First-principles data

Compound	System	Functional	Remark	Change in work function on coating [eV]
adsorbate-free Cu(100) surface	ordered monolayer of the phosphonic acid C8H19O3P (R-PO(OH)2 → RPO3* + H2, R = octyl), 5.26 molecules per nm², 2 per cell	optB88-vdW on rev-vdW-DF2 geometries	this kind of calculation missed its lab check; such changes were mostly too negative; noisy by about 0.05 eV	0.40